In4GaNAs4 (I-4) by LAK (remark: doubtful: it includes the strain energy of another functional's geometry) -> energy of formation -0.34 eV per atom
HfPdAuIn (Imm2) by PBEsol -> volume 17.9 Å³ per atom
Ga3AlPAs3 (Pmm2), +1% biaxial strain in the (001) plane by r²SCAN+D4 -> computed smallest direct gap 1.516 eV
half-Heusler TiPtGe, -1.6% biaxial strain in the (001) plane by GW (G0W0@PBE) -> computed smallest direct gap 2.183 eV
In4PAs2Sb (Pmm2) by GFN1-xTB (tight binding) -> lowest optical phonon at the zone centre (negative if imaginary) -29.44 cm⁻¹
IrAgCuAl (F-43m), on the lattice of IrPdCuAl by r²SCAN -> mean distance to the nearest neighbour 2.587 Å, mean distance from the Ag site to its 8 nearest neighbours 2.587 Å
Al5Zn (P-6m2) by HSE06 -> volume 16.3 Å³ per atom
YAg4Zn2 (I4/mmm) by AM05 -> density of states within about 0.4 eV of the Fermi level 0.432 states/eV per atom
MgAg2SnSe4 (P-42m) by r²SCAN -> density 5.113 g/cm³, mean distance to the nearest neighbour 2.589 Å, lattice constant a 5.933 Å, lattice constant c 6.225 Å, mean distance from the Se site to its 4 nearest neighbours 2.612 Å
α-Co (P63/mmc), -1% uniaxial strain along [1-100] by r²SCAN (remark: doubtful) -> mean Fermi velocity 3.635 10⁵ m/s
BaAlSiN3 (P21) by PET-MAD-S 1.6 (machine-learned potential) (remark: without LO-TO splitting) -> top optical phonon 944 cm⁻¹
Na2InYI6 (R3) by PBEsol -> computed band gap 2.32 eV
CaZr2Pd2 (I4/mmm) by r²SCAN -> density of states within about 0.2 eV of the Fermi level 0.506 states/eV per atom, Drude plasma energy (mean over directions) 2.919 eV, Drude plasma energy (in the basal plane) 2.879 eV, Drude plasma energy (along c) 2.998 eV, resistivity times mean free path, ρλ (mean over directions) 24.90 10⁻¹⁶ Ω m², resistivity times mean free path, ρλ (in the basal plane) 26.32 10⁻¹⁶ Ω m²
AgIrS2 (R-3m) by SCAN (remark: doubtful: it includes the strain energy of another functional's geometry) -> energy of formation -0.38 eV per atom
LiNbO3-type ZnSnO3 (R3c), +1% biaxial strain in the (11-20) plane by r²SCAN -> computed band gap 1.88 eV [experimental value: unstrained ZnSnO3 (R3c): band gap 3.4 eV]
BaZrSb2O8 (P-3m1) by PBEsol -> computed band gap 2.48 eV
TiAgCu4 (F-43m) by r²SCAN (remark: without LO-TO splitting) -> top optical phonon 357 cm⁻¹
Ga2PbBr6 (R3) by GLLB-SC -> computed smallest direct gap 4.062 eV
MgHfO3 (R3c) by HSE06+BSE -> binding energy of the lowest direct exciton 1.110 eV, energy of the lowest bright exciton 6.010 eV, refractive index at 589 nm with excitons 1.973
Ni2In3 (P-3m1) by r²SCAN (remark: without LO-TO splitting) -> top optical phonon 208 cm⁻¹
Ba2GaVO6 (Fm-3m) by PET-MAD-S 1.6 (machine-learned potential) -> volume 12.3 Å³ per atom
RbAlSi (P63/mmc) by HSE06 -> computed band gap 0.77 eV
AsSCl (P21/m) by MACE-MPA-0+D3(BJ) (machine-learned potential) (remark: without LO-TO splitting) -> top optical phonon 341 cm⁻¹
Ag2B2TeS2Se (C2), +3.6% biaxial strain in the (001) plane, other dimensions held by HSE06 -> computed band gap 2.13 eV